DFT results

CuPtF6 (space group P-1), (01-1) surface, ending in half a plane of F over half a plane of F and 2 F, from the bulk band edges
functional: r2SCAN
ionization energy: 8.15 eV

cubic silver thiophosphate (space group P$\bar{4}$3n), V$_\text{Ag}$ migration, ion charge: 1, path: the easiest
functional: r2SCAN on a learned potential's paths
diffusion energy barrier: 0.16 eV

MnSeO4·5H2O (space group P-1), (01-1) surface, ending in H (out of OH2) over H, O, OH (out of O2H), H, O (out of O2H), O, SeH2, OH (out of OH2) and H, from the bulk band edges
functional: r2SCAN+U+rVV10
ionization energy: 5.62 eV

BaCu4As2 (space group R-3m), (10-11) surface, ending in Cu over As
functional: r2SCAN
surface energy per unit area: 0.69 J m-2

(100)-oriented orthorhombic TiGe surface (space group Pnma), Ti-terminated, with Ge beneath
functional: r2SCAN
isotropic surface stress f (tensile positive): -1.0 N/m

monoclinic strontium orthogermanate (space group P2$_1$/c), vanadium-on-Ge substitution
functional: r2SCAN with HSE06 band edges
number of unpaired electrons in the +1 charge state: 0.00
number of unpaired electrons in the 0 charge state: 1
number of unpaired electrons in the -1 charge state: 2

BiSiSe3 (space group R-3), Br on Se's site
functional: r2SCAN+rVV10 with HSE06 band edges
charge-state transition level (+/-) referenced to the VBM: 0.83 eV
charge-state transition level (+/-) under the CBM: 0.47 eV

maricite-type AgMgVO$_4$, Ag–Mg exchange defect, charge: 0
functional: r2SCAN
energy cost of swapping two nearby atoms: 0.65 eV

(100)-oriented CeMg2Si2-type BaPd$_2$As$_2$ surface, terminated by half a layer of PdAs$_2$, with BaPd beneath
functional: r2SCAN
isotropic surface stress f (tensile positive): 0.3 N/m

α-quartz silica, S–F defect pair (S$_\text{O}$–F$_\text{i}$)
functional: HSE06
remark: S_O–F_i(+3) can rearrange into a lower defect; S_O–F_i(+3) may not be converged; the host may rearrange around S_O–F_i(+3); S_O(+2) may not be converged; the host may rearrange around S_O(+2); F_i(+1) can rearrange into a lower defect; F_i can rearrange into a lower defect
E$_b$ for Fermi energy at the valence band edge (positive means attraction): 2.18 eV

PKU-5 (Al4B6O15), B vacancy, site 9b at 0.18 0.04 0.31, in the growth that favours it most
functional: r2SCAN with HSE06 band edges
defect formation energy of the +2 charge state for E$_F$ at the valence band edge: 2.77 eV
defect formation energy of the +1 charge state for E$_F$ at the valence band edge: 3.19 eV
defect formation energy of the 0 charge state for E$_F$ at the valence band edge: 5.40 eV
defect formation energy of the -1 charge state for E$_F$ at the valence band edge: 7.92 eV
defect formation energy of the -2 charge state for E$_F$ at the valence band edge: 11.48 eV
defect formation energy of the -3 charge state for E$_F$ at the valence band edge: 16.02 eV

tetragonal KNaNdTaO$_5$ (space group P4/nmm), antisite Na on the K sublattice (Na$_\text{K}$), growth conditions giving the lowest defect formation energy
functional: r2SCAN with HSE06 band edges
defect formation energy E^f for a mid-gap Fermi level: 0.52 eV